DFT results

DFT (r2SCAN) run on In2GaAs3 (P3m1) finished: min. optical phonon freq. at Γ (imag. as negative) = 41.47 cm^-1, average lattice thermal conductivity at 300 K = 17.32 W/(m·K), κL (⊥ c, 300 K) = 17.61 W/(m·K), c-axis κ_lat at 300 K = 16.74 W/(m·K), κl,avg (300 K, no isotope scattering) = 17.40 W/(m·K)
DFT (r2SCAN) run on ordered In0.5Ga0.5P0.5As0.5 (R3m, No. 160) finished: V/N = 24 Å3/atom
hybrid DFT (HSE06) run on Zr4AgGa (I422), -1.6% uniaxial strain along [100] finished: V/N = 21 Å3/atom
HSE06+D3(BJ) run on IrSnSe4 (C2/m), +1.6% biaxial strain in the (100) plane finished: V/N = 22 Å3/atom
hybrid DFT (HSE06) run on SrGe2S3 (P-3m1, No. 164) finished: effective mass of electrons = 0.26 m_e
hybrid DFT (HSE06) run on Zn2SnSiSbP3 (P1) finished: computed VBM–CBM gap = 1.4 eV
MS0 run on CsNaCdSnS4 (I-4) finished: harmonic average of the effective mass of holes over crystal directions = 1.317 m_e
optPBE-vdW run on MgPb2S3 (Immm, No. 71) (remark: doubtful: it includes the strain energy of another functional's geometry) finished: heat of formation = -0.9 eV per atom
DFT (r2SCAN) run on Ta3Te (Pm-3n, No. 223) (remark: without LO-TO splitting) finished: highest phonon wavenumber at q = 0 (without LO–TO splitting) = 224 cm^-1
hybrid DFT (HSE06) run on CaAl2Te4 (Cccm, No. 66) finished: computed VBM–CBM gap = 2.1 eV
PET-MAD-S 1.6 (machine-learned potential) run on SrLaAu2P2 (P-3m1, No. 164) finished: min. optical phonon freq. at Γ (imag. as negative) = 61.18 cm^-1
DFT (PBEsol) run on GeSi3 (P-4m2), +0.8% uniaxial strain along [100] finished: V/N = 21 Å3/atom
DFT (PBEsol) run on Cu7P (Fm-3m, No. 225) finished: N(E) within ~0.2 eV of EF = 0.319 states/eV per atom
r²SCAN+rVV10 run on Ca4NAsTe (Cmcm, No. 63) finished: effective mass of electrons = 0.33 m_e
DFT (r2SCAN) run on CaCN2 (P63/mmc) finished: density = 2.295 g/cm^3, average nearest-neighbor distance ⟨dNN⟩ = 1.536 angstrom, lattice parameter a = 3.682 angstrom, cell length c = 9.871 angstrom, average of the 6 shortest interatomic distances from the Ca site = 2.461 angstrom; vs measured: CaCN2 (hexagonal, R-3m): density 2.29 g/cm³ (298 K)
SevenNet-0+D3(BJ) (machine-learned potential) run on ThOHBr (R-3m) finished: single-crystal elastic constant C44 = 1.52 GPa, Voigt-Reuss-Hill Poisson ratio ν_VRH = 0.360
DFT (r2SCAN) run on CdZn2SeTe2 (P3m1, No. 156) finished: min. optical phonon freq. at Γ (imag. as negative) = 30.73 cm^-1, average lattice thermal conductivity at 300 K = 3.898 W/(m·K), κL (⊥ c, 300 K) = 4.034 W/(m·K), κl,avg (300 K, no isotope scattering) = 3.969 W/(m·K)
evGW@r²SCAN run on Sr3Sc4O9 (R-3, No. 148) finished: computed lowest direct bandgap = 6.304 eV
HSEsol run on MoTeS4 (P2/m, No. 10), (100) plane strained biaxially by +3%, remaining dimensions unchanged finished: largest on-site spin moment = 1.882 μB
DFT (r2SCAN) run on ZrSiC2 (P3m1, No. 156), biaxial ε∥ = +1.2%, (0001) plane finished: lattice parameter a = 3.419 angstrom, cell length c = 5.343 angstrom, density = 4.401 g/cm^3, average nearest-neighbor distance ⟨dNN⟩ = 1.958 angstrom, min. Si–1NN distance = 1.848 angstrom, maximum distance from Si to its first-shell neighbors = 2.035 angstrom
BLYP run on YOs2Al2B (P4/mmm, No. 123) finished: N(E) within ~0.2 eV of EF = 0.391 states/eV per atom
DFT (LDA) run on TaPd (P4/nmm, No. 129) finished: V/N = 16 Å3/atom
DFT (PBEsol) run on Sr2LaYAg2Se6 (Cm, No. 8), at the lattice parameters of Sr2YLuAg2Se6 finished: min. optical phonon freq. at Γ (imag. as negative) = 26.70 cm^-1
DFT (PBEsol) run on TiTa3Nb2N6 (R32) (remark: without LO-TO splitting) finished: highest phonon wavenumber at q = 0 (without LO–TO splitting) = 678 cm^-1